atomic H adsorbed on bare Si0.5Ge0.5(100), with buckled dimers (p(2×2)) (coverage 0.82 per nm²) was studied in rev-vdW-DF2//r²SCAN+rVV10 (remark: the same calculation in r2SCAN+rVV10 missed its lab check; one random arrangement of the alloy), where its adsorption energy (negative if bound) equals -2.91 eV and its adsorption energy (against half a free H2 molecule) equals -0.49 eV. Within HSE06-D3//r²SCAN+rVV10, SiH(NMe2)3 adsorbed on amorphous Al2O3 with 7.2 F per nm² (coverage 0.90 per nm², intact) (remark: not checked against measurements; one small patch, and a learned potential made the glass; the surface is metastable, as it has a lower form) is found to have an adsorption energy (negative if bound) of -1.94 eV.